Calculated properties

| crystal | system | theory | remark | net Rh GPC at 100 °C [atoms/nm²] | net Rh GPC at 200 °C [atoms/nm²] | net Rh GPC at 300 °C [atoms/nm²] | net Rh GPC at 400 °C [atoms/nm²] |
|---|---|---|---|---|---|---|---|
| thermal atomic layer deposition of rhodium from Rh(cod)Cp and CH3OH on the Rh(100) surface | doses: 10 Pa for 2 s then 100 Pa for 10 s, with 5 s purges, cod: 1,5-cyclooctadiene | a mean-field microkinetic model on r2SCAN+rVV10//rev-vdW-DF2 (worse than guessing on published processes) | this model missed its lab check; the model has no sink for the precursor's carbon, so any that stays limits growth; no growth of Rh, with solid C favoured; that may be false, as this functional puts deposition too far uphill | 0.00 | 0.00 | 0.00 | 0.00 |